1. sapphire (alumina), Be_Al defect, charge +1, spin 1, about C1 symmetry, nucleus: Al with 6 O at 1.84 to 2.02 Å, 1.98 Å from the atom with the most spin: DD-PBE0 on HSE06 geometries e²qQ/h of ²⁷Al 5.25 MHz, Voronoi spin population of the atom -0.011 electrons
2. aluminum nitride, Mg_Al–Y_Al complex, charge +1, spin 1, about C1 symmetry, nucleus: Al with 4 N at 1.86 to 1.94 Å, 4.69 Å from the atom with the most spin: DD-PBE0 on HSE06 geometries e²qQ/h of ²⁷Al 9.35 MHz, Voronoi spin population of the atom -0.001 electrons